First-principles data

Pt2Zn [P2/m, no. 10] by r2SCAN meta-GGA => formation energy per atom -0.42 eV atom⁻¹
Ag4Hg4V3O12(AsO4) [Cmc21] by r2SCAN meta-GGA => formation energy per atom -1.29 eV atom⁻¹
Al3SbTe6 [P-31c, no. 163] by r2SCAN meta-GGA => formation energy per atom -0.44 eV atom⁻¹
TiSnF6 [Fm-3m, no. 225] by r2SCAN meta-GGA => formation energy per atom -3.16 eV atom⁻¹
ZnBeO2 [I-42d, no. 122] by HSE06 hybrid DFT => formation energy per atom -2.15 eV atom⁻¹
CdIn2GeN4 [Pmn21] by HSE06 hybrid DFT => formation energy per atom 0.03 eV atom⁻¹
BiCuTe [P3m1, no. 156] by r2SCAN+D4 => formation energy per atom 0.02 eV atom⁻¹
Ba2La2Si2O9 [P21/c, no. 14] by r2SCAN meta-GGA => formation energy per atom -3.42 eV atom⁻¹
SrSiN2 [C2/c, no. 15] by r2SCAN meta-GGA => formation energy per atom -1.35 eV atom⁻¹
K15AgN16O16F32 [Cm] by r2SCANh => formation energy per atom -1.38 eV atom⁻¹
Zn3V2O8 [R-3m, no. 166] by r2SCAN meta-GGA => formation energy per atom -2.13 eV atom⁻¹
Pd2GeSb [P21/m] by r2SCAN meta-GGA => formation energy per atom -0.38 eV atom⁻¹
SrBi4ZnO12 [P21/m, no. 11] by r2SCAN+rVV10 => formation energy per atom -1.28 eV atom⁻¹
MgGeN2 [I-42d, no. 122] by r2SCAN+rVV10 => formation energy per atom -0.76 eV atom⁻¹
CdGeN2 [I-42d, no. 122] by r2SCAN+rVV10 => formation energy per atom -0.16 eV atom⁻¹
MnP-type MoAs by r2SCAN+rVV10 => formation energy per atom -0.29 eV atom⁻¹